Simulation summary

| Compound | Symmetry | Case | Theory | Remark | Result |
|---|---|---|---|---|---|
| excess hydrogen atom in a-Ta₅₀Si₂₀N₃₀ | - | mean across supercells | DFT-r2SCAN | not checked against measurements; a learned potential made the glass | ZPE correction to Es at the most stable site from H₂ gas 0.09 eV; zero-point correction to the activation energy of permeation from H₂ gas 0.01 eV; zero-point correction to the activation energy of diffusion -0.08 eV |
| InGaZnO₄ | P2/m, No. 10 | Li_Zn–W_In, Ga and Zn ordered in rows, charge +1, spin 1/2, on the In site with 6 O at a mean 2.19 Å, about C1 symmetry, nucleus: In with 6 O at 2.13 to 2.29 Å, 3.34 Å from the atom with the most spin | PBEsol on HSE06 geometries | sensitive to the k-mesh | ¹¹⁵In nuclear quadrupole coupling constant 165 MHz; spin density integrated over the atom's Voronoi cell 0.027 electrons |
| the reaction C2* → 2 C* on Al-terminated NiAl(100) | - | - | optB88-vdW//rev-vdW-DF2 | not checked against measurements | reaction energy with each species adsorbed separately -1.09 eV |
| diffusion of Ir along the Rh(111)–α-Al₂O₃(0001) coincidence boundary, Al₂O₃ being Al-terminated | - | 3:1 supercell match, relative rotation 30°, with the strain (-2.2% and -2.2%) applied to Al₂O₃ | DFT-PBEsol | the same calculation in r2SCAN missed its lab check; an idealized interface; the cell's two interfaces act on each other across the thin layer | Em of the Ir–vacancy complex on Rh sites, ∥ [-101] 2.37 eV; Em of the Ir–vacancy complex on Rh sites, ∥ [1-21] 2.37 eV |
| bare β-Ga2O3(010) | - | ordered monolayer of the amine C10H6F17N (R-NH2 → RNH2*, R = 1H,1H,2H,2H-perfluorodecyl), 1.46 molecules per nm², 1 per cell | BEEF-vdW on rev-vdW-DF2 geometries | not checked against measurements; the uncoated surface has a lower, rebuilt form | SAM formation energy per molecule vs the unfunctionalized surface and gas-phase precursor (negative if exothermic) -2.48 eV |
| gaseous isopropanol (iPrOH) | - | C atom (bonded to 3 H and C; one of 2 alike), molecule in vacuo | CCSD(T) with a fixed core hole on r²SCAN+rVV10 geometries | - | ΔEB(C 1s) relative to C bound to 4 H in CH₄(g) -0.27 eV |
| α-Al2O3 | R-3c | Mg on Al's site next to Si on Al's site, charge -1, spin 1/2, about C1 symmetry, nucleus: O with 1 Si at 1.73 Å and 3 Al at 1.89 to 2.09 Å, 1.73 Å from the atom with the most spin | DFT-HSE06 | this charge is never the stable one; the sign means little, as η is near 1 | eQV_zz/h at the ¹⁷O nucleus -2.84 MHz; EFG asymmetry (Vxx − Vyy)/Vzz 0.91 |
| wurtzite GaN | P6₃mc, No. 186 | As_N–Mn_Ga, charge -1, spin 5/2, about C3v symmetry, nucleus: Mn with 3 N at 2.05 Å and 1 As at 2.35 Å, part of the defect and with the most spin | DFT-HSE06 | transition-metal guests' couplings missed their lab check; the orbital term is left out, and may be large | manganese-55 hyperfine tensor eigenvalue closest to zero -86.2 MHz; principal value of A(⁵⁵Mn) with the second-largest magnitude -86.2 MHz; strongest principal component of the manganese-55 hyperfine interaction -92.8 MHz; core contribution to the isotropic hyperfine coupling A_iso(⁵⁵Mn) -218 MHz |
| NiSi₂ | - | open ledge with line direction [11-2] on the (111)-oriented surface, CaF2-type, unreconstructed vicinal (375), 9.5 Å wide terraces terminated by a complete Si-Ni-Si trilayer, monolayer-high step, lowest-energy edge (PBEsol, midpoint of the chemical potential range), 1 extra Si per period beyond the bulk and terrace composition, least coordinated atom Si (CN = 5), average for Si sites with CN = 6 within 2.80 Å | DFT-PBEsol | - | outward displacement from the bulk position normal to the vicinal surface -0.12 Å; mean bond-length relaxation (d − d_bulk)/d_bulk -1.9 % |
| an As dangling bond (backed by two Ga and one Al) near the interface of Al2O3 on As-terminated GaAs(001) | - | 1.0 Å into the GaAs from interface 2, the lower As-terminated (001) face of GaAs against Al2O3, total charge +1, reaction: among the atoms of As-H, a step that breaks As-H and forms As-H and As-As | DFT-HSE06 | one path at one site in one model; not checked against measurements | energy of the initial state relative to the neutral passivated site alone and a hole at the valence edge of GaAs -0.11 eV |
| 2H-MoSe2 (P63/mmc) with V on 4.17% of the Mo sites (6.7×10²⁰ cm⁻³) | - | bulk layered crystal, periodic array of neutral dopants, at the undoped r2SCAN+rVV10 lattice, no spin-orbit coupling | LAK on r²SCAN+rVV10 geometries | the same calculation in HSE06 missed its lab check | calculated doping-induced band gap change between the host-like band edges -0.045 eV |
| 4H-SiC | - | S_Si defect, 4H polytype, charge -1, spin 1/2, on the quasi-cubic site of Si, about Cs symmetry, nucleus: C with 1 S at 1.87 Å and 3 Si at 1.88 Å, 3.27 Å from the atom with the most spin | DFT-HSE06 | - | spin density integrated over the atom's Voronoi cell 0.133 electrons; l = 0 projected spin population in the atom's PAW sphere 0.010 electrons; atomic p spin population ρp (PAW sphere) 0.069 electrons |
| HfB₂ | P6/mmm, No. 191 | Ag_B defect | optB86b-vdW on r²SCAN geometries | not checked against measurements; may not be converged with the cell's size | Ag impurity formation energy, referenced to bulk Ag and bulk B 5.88 eV |
| bixbyite In2O3 | Ia-3 | F on O's site next to Zn on In's site, charge +1, spin 1/2, on the In site with 6 O at a mean 2.19 Å, about C1 symmetry, nucleus: F with 3 In at 2.18 to 2.35 Å, part of the defect, 3.65 Å from the atom with the most spin | PBEsol on HSE06 geometries | - | spin density integrated over the atom's Voronoi cell -0.001 electrons |
| an extra C atom in amorphous Ti47N33O20 | - | in one cell, at the most stable site, with nearby atoms Ti 2.04, Ti 2.11, Ti 2.12, Ti 2.18, Ti 2.21, Ti 2.24 Å away, without zero-point energy | PBEsol on rescaled r²SCAN geometries | not checked against measurements; a most stable site has a host atom moved to another place, and a lower one may have been missed; a learned potential made the glass | heat of solution per atom at the most favorable site, relative to diamond -0.79 eV |
| a single Sn adatom on Pd(111) | - | - | transition-state theory on RPBE with PBEsol's prefactor | the same calculation in r2SCAN+rVV10 missed its lab check on barriers; the slab's magnetism may be an artefact; only a scale, as the barrier is under 3 kT | site-to-site jump frequency per path along the easiest direction at 250 °C 1.2e+11 s⁻¹; site-to-site jump frequency per path along the easiest direction at 400 °C 2.2e+11 s⁻¹ |
| V_N near the interfaces of Si₃N₄ on polar-terminated GaN | - | 3.7 Å into amorphous Si₃N₄ from interface 2 (N face, (000-1), of GaN), site bonded to 3 Si | DFT-HSE06 | one site in one model; includes a wider rearrangement of the stack; the carrier is trapped on other atoms nearby; not converged with the cell's size; this method missed its lab check; includes rebonding | configuration-coordinate difference ΔQ between the +1 and 0 charge states 13.2 amu^½ Å |
| Si-H bond oxidation by H₂O₂ in aqueous solution (Si cluster model Si(SiH₃)₃-H) | - | extra explicit H2O: 6, etchant: 1 mol/L, mechanism: one-step oxidation | PBE0-D3(BJ)/SMD//B3LYP-D4 | this method missed its lab check | free energy of activation ΔG_act (25 °C, max. rise from reactants or any prior minimum) 131.4 kJ mol⁻¹; log10 of the pseudo-first-order Eyring rate constant per bond in s⁻¹ at 25 °C and 1 mol/L etchant -10.2 |
| β-Si3N4 | P63/m | Mg on Si's site next to Ti on Si's site, in its lowest form at each charge | DD-r²SCAN | not checked against measurements | relaxation volume in charge state 0 13.2 Å^3; formation energy sensitivity to equibiaxial tensile strain in the (001) plane for the defect with charge 0, ∂E_form/∂ε -514 meV/%; strain sensitivity of the defect formation energy under [100] uniaxial tensile stress, signed minimum over orientations (q = 0) -251 meV/%; highest slope of formation energy vs. tensile strain among defect orientations, uniaxial stress along [100], charge 0 -91 meV/% |
| ZrN | Fm-3m, No. 225 | one-dimensional strain normal to (111), laterally clamped | RPBE | - | σ_true (tension, ε = 1.2%) 4.59 GPa; σ_true (tension, ε = 3%) 11.1 GPa; σ_true (tension, ε = 6%) 20.8 GPa; σ_true (tension, ε = 9%) 29.5 GPa; σ_true (tension, ε = 12%) 37.2 GPa; σ_true (tension, ε = 15%) 43.9 GPa |
| otherwise clean (110)-oriented GaAs surface | - | reaction Ga(C2H5)2* → GaC2H5* + H* + C2H4(g) (β-hydride elimination; the group's β H atom goes to a surface Ga atom that is three or more bonds from its site) at two bonded surface atoms (Ga-H and As-Ga(C2H5)2), lateral cell area of 1.35 nm² | r²SCAN+rVV10 | - | H-Ga distance in the product between the atoms that were meant to bond 2.04 Å |
| a-SiCN:H (21 at.% H, Si₄₆N₃₂C₂₆H₂₈) | - | reaction Si-C + H2 → Si-H + H-C of one molecule with one Si-C bond, single site chosen for a low-energy transition state: bond length 2.09 Å, Si under attack with 2 N and 2 C neighbors, departing C with 1 H and 3 Si neighbors and angles to the bond of 101°, 111° and 129° | r²SCAN on r²SCAN+rVV10 geometries | the same calculation in r2SCAN+rVV10 missed its lab check on reaction energies; the glass is a bond-switching model; this glass's gap and easiest reactions may be those of defects | overall reaction energy from the free gas molecule and guest-free glass to the product (negative if downhill) -0.48 eV |
| elementary step SiH₃N(CH₃)₂* → N(CH₃)₂* + SiH₃* on CoSi(100) (Co/Si termination) precovered with 2.6 acetylacetonate per nm² | - | 1.56 nm² cell, acac: acetylacetonate | harmonic transition-state theory on optB88-vdW//rev-vdW-DF2 | the same calculation in rev-vdW-DF2 missed its lab check on clean surfaces' barriers; only an estimate, as no saddle converged; may be too fast, as any rise to the separated fragments isn't counted | common logarithm of the reaction probability per surface collision from the gas phase at 300 °C, layer blocking not included -14.2 |
| orthorhombic YF₃ | - | Pᵢ defect | DD-RSH-CAM | a lower state may be missing; this method missed its lab check on levels | emission linewidth at 300 K for hole capture by the 0 charge state 0.92 eV |